First-principles data

We ran OFR2 on monoclinic ordered InSbSe0.25S0.75 (Cm, No. 8) and found that its average electron effective mass is 0.38 m_e.

When Sr3Bi2 (R-3c) is calculated with DFT (r2SCAN), the average electron effective mass is 0.15 m_e.

When trigonal Ta3KRb2O9 (P3m1, No. 156) is calculated with DFT-LDA, the average electron effective mass is 0.37 m_e.

When monoclinic Zn4Cd2S3Se3 (Cm, No. 8) is calculated with v2-sregTM, the average electron effective mass is 0.14 m_e.

When a sheet of NiCl2 (P63mc) (2 layers) is calculated with HISS (remark: doubtful), the average electron effective mass is 1.30 m_e.

We ran TASK on triclinic ordered In0.5Ga0.5AlBP3 (P1, No. 1) and found that its average electron effective mass is 0.33 m_e.

We ran DFT (r2SCAN) on monoclinic IrKTeSe (C2/m, No. 12) (remark: doubtful) and found that its average electron effective mass is 0.32 m_e.

When triclinic CdCs2GeSO3 (P1, No. 1) is calculated with DFT (PBEsol), the average electron effective mass is 0.35 m_e.

We ran DFT (r2SCAN) on orthorhombic ordered Hg0.25Zn0.75S0.25Te0.75 (Amm2, No. 38) and found that its average electron effective mass is 0.08 m_e.

We ran optB88-vdW on a sheet of trigonal Y2CI2 (P-3m1, No. 164) (3L) and found that its average electron effective mass is 0.32 m_e.

When a sheet of Lu2CCl2 (R-3m) (1 layer) is calculated with rev-vdW-DF2, the average electron effective mass is 0.30 m_e.

When a sheet of monoclinic ordered GaTe0.5Se0.5 (C2/m, No. 12) (1-layer-thick film) is calculated with r²SCAN+D3(BJ), the average electron effective mass is 0.21 m_e.

We ran DFT (r2SCAN) on Cd2Mg3ZnO6 (Cm) and found that its average electron effective mass is 0.29 m_e.

We ran DFT (r2SCAN) on tetragonal GaHg2AgS4 (I-42m, No. 121) and found that its average electron effective mass is 0.08 m_e.

We ran PBEsol+D3(BJ) on monoclinic Cd3Mg3SSe5 (Cm, No. 8) and found that its average electron effective mass is 0.15 m_e.

We ran N12-SX on TeP2O6F2 (P-3) and found that its average electron effective mass is 1.25 m_e.

When monoclinic ordered CsI1.5Br0.5 (Cm, No. 8) is calculated with DFT (PBEsol), the average electron effective mass is 0.58 m_e.

When monoclinic Hg3Mg2CaO6 (C2/m, No. 12) is calculated with DFT (r2SCAN) (remark: doubtful), the average electron effective mass is 0.51 m_e.

We ran r²SCAN+rVV10 on a sheet of triclinic NbSe2IBr (P-1, No. 2) (2L) and found that its average electron effective mass is 1.12 m_e.

When orthorhombic Lu2S2Te (Immm, No. 71) is calculated with DFT-LDA, the average electron effective mass is 0.32 m_e.

We ran HSEsol on rhombohedral LaH2I (R-3m, No. 166) and found that its average electron effective mass is 1.45 m_e.

When trigonal Nb4Sr4BaO15 (P3m1, No. 156) is calculated with N12, the average electron effective mass is 0.89 m_e.

When monoclinic CuSbS3 (C2/m, No. 12) is calculated with DFT (r2SCAN), the average electron effective mass is 0.18 m_e.

We ran DFT-LDA on rhombohedral BeCs4AsP (R3m, No. 160) and found that its average electron effective mass is 0.31 m_e.

We ran hybrid DFT (HSE06) on monoclinic ordered Mg0.5Cd0.25Hg0.25Se (Cm, No. 8) and found that its average electron effective mass is 0.15 m_e.

We ran WC on HgMg3Te4 (Pmm2) and found that its average electron effective mass is 0.13 m_e.

We ran DFT (r2SCAN) on monoclinic TaCsCl6 (C2/m, No. 12) and found that its average electron effective mass is 1.75 m_e.

We ran DFT (PBEsol) on cubic Al4ScLa3O12 (Im-3m, No. 229) and found that its average electron effective mass is 0.81 m_e.

When monoclinic ordered Sr2Si0.5Ge0.5O4 (Pc, No. 7) is calculated with DFT (PBEsol), the average electron effective mass is 0.42 m_e.

When orthorhombic TaYO4 (Pmn2_1, No. 31) is calculated with DFT (PBEsol), the average electron effective mass is 2.83 m_e.

When ZnSiO3 (Pnc2) is calculated with DFT (r2SCAN), the average electron effective mass is 0.33 m_e.

We ran DFT (PBEsol) on trigonal CdNa2STe (P3m1, No. 156) and found that its average electron effective mass is 0.13 m_e.